Calculated properties

crystal, space group, case, functional, remark, result
clean Mo(110), -, "reaction [C4H9O3P]H* + MoO2Cl2 → [C4H9O3P]MoOCl2(OH)* at a full inhibitor layer of butylphosphonic acid (bound by BuPO3H2 → PC4H10O3* + ½ H2; 5.9 per nm²), slab cell with a surface area of 1.54 nm²", rev-vdW-DF2//r2SCAN+rVV10, not checked against measurements, "final-state energy with products adsorbed, relative to reactants at infinite separation -0.36 eV"
amorphous SiO2 of low density, -, "one Kr atom, at one cell's lowest site, centred 3.49 Å from the nearest atom of the undisturbed glass, closest contact Kr to O 3.51 Å", r2SCAN+rVV10, not checked against measurements; the glass is a bond-switching model, "insertion energy (from the gas phase, negative when bound) -0.26 eV; ZPE term in the dissolution energy 0.00 eV"
neutral complex [WO(H2PO4)2(OH)2(H2O)] in water, -, "distorted octahedral, singlet, ligand bound by 2 phosphoryl O, protonated at phosphoryl O ×4; ligand, in any protonation state: phosphate", B3LYP-D4/C-PCM with no outer waters, -, shortest bond length from W to the ligand's phosphoryl O 1.977 Å; longest bond length from W to the ligand's phosphoryl O 1.994 Å; bond distance between tungsten and the oxo oxygen 1.702 angstrom; W–OH distance 1.888 angstrom; W–O_w bond distance 2.406 angstrom
"tellurium-doped Hf0.5Zr0.5O2, monoclinic P21/c polymorph, 3.12% cation-site doping", -, "0 GPa, Zr16Hf15TeO64 quasirandom supercell, single configuration", hybrid DFT (HSE06), not checked against measurements, "shortest axis of the pseudocubic unit cell 5.148 angstrom; intermediate-length cell edge in the pseudocubic setting 5.190 angstrom; max(a_pc, b_pc, c_pc) 5.326 angstrom"
monoclinic (P21/c) ZrO2 with Sr on 3.12% of the cation sites and compensating vacancies on 1.56% of the O sites, -, "clamped to the polar phase's (111) plane at +3% biaxial strain, in its own lowest orientation, one quasi-random Zr31SrO63 cell", DFT-PBEsol, not checked against measurements, "mean static relative permittivity at constant strain 22.3; clamped out-of-plane static dielectric constant, long axis tilted ~55° and 2-fold axis ~55° from the film normal, the normal lying within the obtuse angle 22.7; mean high-frequency relative permittivity 5.38; lowest principal low-frequency permittivity at constant strain, electronic plus ionic 18.3; intermediate principal value of the clamped static dielectric tensor 23.6; maximum principal static dielectric constant, strain-clamped 25.1"
amorphous InGaZnO_x (In/Ga/Zn molar ratio 1/2/1), -, "Ga atom (bonded to 4 O; 3.95 Å from the defect) at an O vacancy (charge 0; the missing O was bonded to 3 In; nearest metals In at 1.8 Å, In at 2.0 Å, In at 2.6 Å, Ga at 3.4 Å and Ga at 4.0 Å)", LAK on r2SCAN geometries, such values missed their lab check; a learned potential made the glass; includes a lasting rearrangement of the glass, ⁷¹Ga quadrupole coupling C_Q (eQV_zz/h) -9.5 MHz
SiC, F-43m, "N_C at the (111) extrinsic stacking fault, charge state +1", DFT (r2SCAN), -, "Bader charge of N at the site nearest the fault plane -2.38 e; d_min(N–X) at the site nearest the fault plane, X = any neighboring atom 1.912 angstrom; nitrogen Bader net charge away from the fault (bulk-like site) -2.38 e; N nearest-neighbour distance far from the fault plane 1.91 angstrom"
CaCu2Ge2, I4/mmm, -, RPBE, not checked against measurements, a-axis ρ₀λ figure of merit in the constant-mean-free-path approximation 15.5 ×10⁻¹⁶ Ω m²; c-axis ρ₀λ figure of merit in the constant-mean-free-path approximation 9.52 ×10⁻¹⁶ Ω m²; direction-averaged ρ₀λ product (constant mean free path approximation) 12.8 ×10⁻¹⁶ Ω m²